Simulation summary

DFT-r2SCAN run on zinc-blende GaAs (F-43m, cubic), Sn–vacancy defect pair (Sn_Ga–V_As), charge 0, atom: Ga with 3 As at 2.48 to 2.70 Å and 1 Ga at 2.78 Å, 2.0 Å from the defect (remark: the vacancy's electrons may be shared out unevenly) finished: Ga Bader charge q (ground state) = 0.46 e, Δq_Bader(Ga) relative to the pristine bulk = -0.21 e
DFT-r2SCAN run on monoclinic Ga2O3, N–S defect pair (N_O–S_O), q = -1, 4-fold and 3-fold coordinated O sites, host O–Ga bond lengths 1.87–2.07 Å and 1.84–1.94 Å, respectively finished: average Bader charge of 2 Ga atoms 3.3 Å from the defect center (higher-valued of 2 types at that distance) = 1.91 e, avg. Bader charge (2 O sites, 3.8 Å from defect center) = -1.31 e, avg. Bader charge (2 O sites, 3.9 Å from defect center) = -1.30 e